compound & symmetry & method & result \\
\hline
CsInBr₄ & #62 & r²SCAN+rVV10 & mean Bader basin volume (Cs) 42.0 Å³; mean Bader basin volume (In) 18.7 Å³; mean Bader basin volume (Br) 43.5 Å³ \\
BaAl₁₁ & #141 & DFT-r2SCAN & interband ε2 (3 eV) 9.6; interband ε2 (5 eV) 2.6 \\
Ca₂Ir₂ZnAl₃ & #8 & DFT-r2SCAN & elastic constant (C46) -0.8 GPa \\
Lu₄Hf₃O₁₂ & #2 & DFT-r2SCAN & elastic constant (C45) -0.1 GPa; elastic constant (C46) 1.6 GPa; elastic constant (C56) 5.9 GPa \\
Gd3Pt2Si4 & C2/m & DFT-r2SCAN & formation energy -1.1 eV/atom \\
Ta₂NiGe & #11 & DFT-r2SCAN & interband ε2 (3 eV) 14; interband ε2 (5 eV) 12 \\
Ag2InAsS4 & P1 & r²SCAN shifted to the HSE06 gap & refractive index at 589 nm (nearly perpendicular to the bc plane) 3.10; refractive index at 589 nm (nearly perpendicular to the ac plane) 3.39; refractive index at 589 nm (at 6° from c) 3.49 \\
La2Ir3ZnSn4 & P-4m2 & DFT-r2SCAN & absorption of a small sphere in water (400 to 700 nm) 20 μm²/μm³; absorption of a small sphere in water (700 to 1350 nm) 6.8 μm²/μm³ \\